{"compound": "tetragonal MgAg₂SiSe₄", "space_group": "I4̄, tetragonal", "method": "DD-RSH-CAM with spin-orbit coupling", "computed smallest vertical gap relative to the band gap Eg, both from DD-RSH-CAM [eV]": 0.05}
{"compound": "orthorhombic ordered Cs₀.₅K₀.₅Se", "space_group": "Pmmn, orthorhombic", "method": "r2SCAN+rVV10", "ΔEf [eV/atom]": -1.10}
{"compound": "trigonal TiSc₂C₂", "space_group": "P3̄m1, trigonal", "system": "(101̄4) facet", "method": "DFT (r2SCAN)", "E_surf [J/m²]": 2.08}
{"compound": "triclinic NbSn₃OF₁₁", "space_group": "P1, triclinic", "method": "hybrid DFT (HSE06)", "computed band gap [eV]": 4.27}
{"compound": "triclinic Mo₉O₂₃F₈", "space_group": "P1, triclinic", "method": "r2SCAN+U+rVV10", "ΔEf [eV/atom]": -2.02}
{"compound": "Ca6Ge8SbO24", "space_group": "P1", "method": "hybrid DFT (HSE06)", "net magnetic moment μ [μB/atom]": 0.00}
{"compound": "Ca2GeSiN4", "space_group": "I-4", "method": "r2SCAN+rVV10", "rigidity modulus [GPa]": 73, "elastic modulus (E) [GPa]": 186}
{"compound": "cubic GaCu₄Sc", "space_group": "F4̄3m, cubic", "method": "DFT (LDA)", "net magnetic moment μ [μB/atom]": 0.00}
{"compound": "orthorhombic Al₂Ga₆ZnTi₂Hf", "space_group": "Pmmm, orthorhombic", "system": "(113) facet, slab: large", "method": "the study of adsorption in BEEF-vdW (on RPBE's structures)", "standard deviation of the hydrogen adsorption energy over the BEEF-vdW ensemble [eV]": 0.05, "standard deviation of the nitrogen adsorption energy over the BEEF-vdW ensemble [eV]": 0.37, "BEEF-vdW error estimate for the adsorption energy of hydrogen relative to that of nitrogen [eV]": 0.35}
{"compound": "monoclinic Hg₃₆O₃₈", "space_group": "C2, monoclinic", "method": "the study of doping limits (r2SCAN+rVV10, against HSE06's band edges)", "p-type pinning level E_pin − E_VBM [eV]": 1.43, "depth of the n-type pinning level below the bottom of the conduction band [eV]": 0.91, "lower of the n-type and p-type doping limits [eV]": 0.91}
{"compound": "monoclinic BeSrGeO₄", "space_group": "Cc, monoclinic", "system": "(112̄) facet", "method": "DFT (r2SCAN)", "remark": "may be polar", "E_surf [J/m²]": 1.20}
{"compound": "ScZrMo4", "space_group": "F-43m", "method": "a learned potential, on slabs that it relaxed and DFT didn't", "average surface energy of the equilibrium crystal shape from slabs relaxed with a machine-learned potential rather than DFT [J/m²]": 2.89, "area fraction of the dominant facet family in the Wulff shape (MLIP-relaxed slabs, no DFT relaxation) [%]": 48, "equilibrium morphology flatness from MLFF-optimised slabs without DFT re-optimisation": 1, "equilibrium morphology elongation (slabs optimised with an ML potential, not with DFT)": 1, "sphericity of the equilibrium crystal shape from slabs relaxed with a machine-learning potential rather than DFT": 0.99}
{"compound": "monoclinic Mn₂Bi₃SbSeS₇", "space_group": "Cm, monoclinic", "method": "r2SCAN+rVV10", "lowest zone-center optical phonon frequency [1/cm]": 16}
{"compound": "orthorhombic SiS", "space_group": "Cmcm, orthorhombic", "method": "r2SCAN+rVV10", "ΔEf [eV/atom]": -0.49}
{"compound": "NaSc7HfTiN10", "space_group": "R3m", "method": "DFT (LDA)", "ΔEf [eV/atom]": -2.07}
{"compound": "CrRe2N2", "space_group": "Pbcm", "method": "DFT (r2SCAN)", "net magnetic moment μ [μB/atom]": 0.00}